Computed values

* Ni3Pd3Sn2 [P2_1/m, monoclinic], 2 + 2 superlattice: DFT (PBEsol) N(E) within ~0.4 eV of EF 0.687 states/eV per atom
* RhAuIn4 [P4/mmm, tetragonal]: r²SCAN-L N(E) within ~0.4 eV of EF 0.446 states/eV per atom
* manganese [P6/mmm, hexagonal]: DFT (PBEsol) N(E) within ~0.4 eV of EF 1.181 states/eV per atom
* TaRuSi [P-6m2, hexagonal]: mBEEF N(E) within ~0.4 eV of EF 0.492 states/eV per atom
* Cr6CuPt [Pm-3, cubic], 1 + 1 superlattice: hybrid DFT (HSE06) N(E) within ~0.4 eV of EF 0.863 states/eV per atom
* AuCuAgS2 [P4/mmm], 1 + 1 superlattice: DFT (r2SCAN) N(E) within ~0.4 eV of EF 0.210 states/eV per atom
* Sr4RhAu [P4/mmm, tetragonal], 1 + 1 superlattice: rSCAN N(E) within ~0.4 eV of EF 0.397 states/eV per atom
* FePtAuCu [I-4m2, tetragonal]: DFT (LDA) N(E) within ~0.4 eV of EF 0.808 states/eV per atom, spin polarization near the Fermi level -70.64 %, largest local spin magnetic moment μ_spin 3.030 Bohr magnetons